Computed values

According to r²SCAN, hexagonal HfPtGa (No. 187) has a density of states within about 0.2 eV of the Fermi energy of 0.581 states/eV per atom and a ⟨v_F⟩ of 4.695 10⁵ m/s.
At the GGA-PBEsol level, orthorhombic MoPAs (No. 36) shows a density of states within about 0.2 eV of the Fermi energy of 0.173 states/eV per atom.
At the r2SCAN+SOC level, orthorhombic PtCuS2 (No. 53) shows a density of states within about 0.2 eV of the Fermi energy of 0.311 states/eV per atom.
According to r²SCAN, rhombohedral GeSc2Te4 (No. 160) has a density of states within about 0.2 eV of the Fermi energy of 0.193 states/eV per atom.